amorphous InGaZnO4 cooled from the melt at 3 K/ps, Zn atom (bonded to 5 O and 1 H; to 4 O without the defect; 2.05 Å from the defect) at an O vacancy holding two H (charge 0; as two H on metals; the missing O was bonded to 2 In and 2 Zn; nearest metals In at 2.0 Å, Zn at 2.0 Å, Zn at 2.2 Å, In at 2.7 Å and Ga at 3.3 Å) / LAK on r2SCAN geometries (remark: such values missed their lab check; a learned potential made the glass) / QCC C_Q for Zn-67: 27.2 MHz
V at the Σ19 symmetric tilt grain boundary of bcc Mo with boundary plane (116) and tilt axis [1-10], 1 solute atom per 0.61 nm² / PBEsol (remark: only its sign in r2SCAN was checked against measurements) / change in Griffith work of interfacial separation per solute atom (Rice-Wang, negative if embrittling), solute at the energetically preferred site on either fracture surface: 0.51 eV
a single P adatom on Au(100) / PBEsol (remark: the same calculation in r2SCAN+rVV10 missed its lab check on barriers) / activation energy for adatom hopping along the easiest direction: 1.043 eV
OH-covered amorphous SiO2 (4.1 nm⁻²), etch step (*O)Si(OH)3 + H2O(g) → *OH + Si(OH)4(g) (H2O breaking the last Si-O back bond, with a neighbouring group of the surface as the proton's relay; once the site has reacted with 1 H2O), one Si at the site coordinated before the step to O at 1.61, 1.62, 1.63 and 1.64 Å, 1.45 nm² simulation cell / RPBE//r2SCAN+rVV10 (remark: r2SCAN+rVV10 missed its lab check on barriers; a higher saddle may lie on the way; one patch of a glass that a learned potential made; one site of one small amorphous model; the surface is metastable, as it has a lower form) / activation energy from the adsorbed state: 1.42 eV / max_(i<j) (Ej − Ei) along the reaction path, including desorption: 1.42 eV